With r2SCAN+D3(BJ), we obtain for MoP₂ [Cmc2₁] an E_f of -0.61 eV atom⁻¹.

Calculations on ordered Zn₀.₅Cd₀.₅TiO₃ [R3] ((2+2) SL) with r²SCAN yield an average volume per atom of 10.9 Å³/atom.

Calculations on AuO [C2/m] with r²SCAN yield a median of the optical transition energies of 2.080 eV.

With PBEsol, we obtain for Cu₆LiPd [P4/mmm] ((1+1) SL) a bulk modulus of 139 GPa.